With r2SCAN+rVV10, we obtain for the (001) face of YB<sub>2</sub>C<sub>2</sub> [P4/mbm, tetragonal] a work function φ of 3.4 eV.
With DFT-LDA, we obtain for the (001) face of Ti<sub>6</sub>Ge<sub>5</sub> [Ibam, orthorhombic] a work function φ of 3.8 eV.
Calculations on the (210) face of Ti<sub>2</sub>Ga<sub>3</sub> [P4/m, tetragonal] with DFT (r2SCAN) yield a work function φ of 4.3 eV.
With r2SCAN+rVV10, we obtain for the (001) face of Cr<sub>2</sub>NbO<sub>8</sub> [C2/m, monoclinic] a work function φ of 6.6 eV.
With DFT (r2SCAN), we obtain for the (110) face of GdPdIn [Pnma, orthorhombic] a work function φ of 3.7 eV.
Calculations on the (001) face of Li<sub>2</sub>TaO<sub>3</sub> [Immm, orthorhombic] with DFT (r2SCAN) yield a work function φ of 2.3 eV.
With DFT (r2SCAN), we obtain for the (391) face of HfZr<sub>5</sub>N<sub>3</sub> [Cmmm, orthorhombic] a work function φ of 3.1 eV.
With DFT (r2SCAN), we obtain for the (211) surface of La2Pd2O7 [Fd-3m] a work function φ of 5.0 eV.
With DFT (r2SCAN), we obtain for the (210) face of Fe<sub>4</sub>Co [I4/m, tetragonal] a work function φ of 4.6 eV.
With DFT (r2SCAN), we obtain for the (312) surface of Sc5Co2 [C2/c] (no spin) a work function φ of 3.3 eV.
Calculations on the (112) face of Pt<sub>5</sub>SnP [P4/mmm, tetragonal] with DFT (r2SCAN) yield a work function φ of 5.1 eV.
With DFT (r2SCAN), we obtain for the (11-22) face of actinium [P6<sub>3</sub>/mmc, hexagonal] a work function φ of 2.7 eV.
With DFT (r2SCAN), we obtain for the (010) face of Hf<sub>2</sub>CuGe<sub>4</sub> [Cmcm, orthorhombic] a work function φ of 4.3 eV.
With DFT (r2SCAN), we obtain for the (111) face of MoGa<sub>2</sub> [Fddd, orthorhombic] a work function φ of 4.7 eV.
With DFT (r2SCAN), we obtain for the (10-12) face of C14 Laves phase KAu<sub>2</sub> [P6<sub>3</sub>/mmc, hexagonal] a work function φ of 2.3 eV.
Calculations on the (221) face of B2 VFe with DFT (r2SCAN) yield a work function φ of 4.0 eV.
Calculations on the (11-22) surface of Nb2Ni3Ga [P63/mmc] with DFT (r2SCAN) yield a work function φ of 4.4 eV.
Calculations on the (113) face of Pt<sub>5</sub>ZnAs [P4/mmm, tetragonal] with r2SCAN+rVV10 yield a work function φ of 5.3 eV.
Calculations on the (001) face of MgCu<sub>2</sub>Ga<sub>3</sub> [Immm, orthorhombic] with DFT (r2SCAN) yield a work function φ of 4.2 eV.
Calculations on the (001) face of MgPdAl<sub>6</sub> [P4/mmm, tetragonal] with DFT (r2SCAN) yield a work function φ of 4.1 eV.
With DFT (PBEsol), we obtain for the (101) face of dizirconium silicide [I4/mcm, tetragonal] a work function φ of 3.4 eV.
With DFT (r2SCAN), we obtain for the (100) face of Cu<sub>4</sub>Ag [I4/m, tetragonal] a work function φ of 4.3 eV.
With r2SCAN+rVV10, we obtain for the (10-10) face of Sc<sub>2</sub>BiSe [P6<sub>3</sub>/mmc, hexagonal] a work function φ of 4.0 eV.
With DFT (r2SCAN), we obtain for the (10-1) face of CoSbSe [P2/m, monoclinic] a work function φ of 4.7 eV.
Calculations on the (211) face of Hf<sub>2</sub>AlSi<sub>2</sub> [P4/mbm, tetragonal] with DFT (r2SCAN) yield a work function φ of 4.2 eV.
Calculations on the (105) face of Nd<sub>2</sub>SiS [I4<sub>1</sub>/amd, tetragonal] with r2SCAN+rVV10 yield a work function φ of 3.4 eV.
Calculations on the (100) surface of Sc3AsTe3 [P21/m] with DFT (r2SCAN) yield a work function φ of 5.2 eV.
With DFT (r2SCAN), we obtain for the (010) face of Y<sub>3</sub>Ni [Pnma, orthorhombic] a work function φ of 2.9 eV.
Calculations on the (001) face of TlAg<sub>4</sub>Se<sub>3</sub> [P4/mmm, tetragonal] with DFT (r2SCAN) yield a work function φ of 4.3 eV.
With DFT (r2SCAN), we obtain for the (130) face of Zr<sub>3</sub>GeO [Cmcm, orthorhombic] a work function φ of 3.6 eV.
With DFT (PBEsol), we obtain for the (10-10) face of Zr<sub>2</sub>Ni<sub>3</sub>Si [P6<sub>3</sub>/mmc, hexagonal] (no spin) a work function φ of 3.8 eV.
With DFT (r2SCAN), we obtain for the (0001) face of Li<sub>3</sub>Rh<sub>2</sub>Bi<sub>2</sub> [R-3m, rhombohedral] a work function φ of 2.5 eV.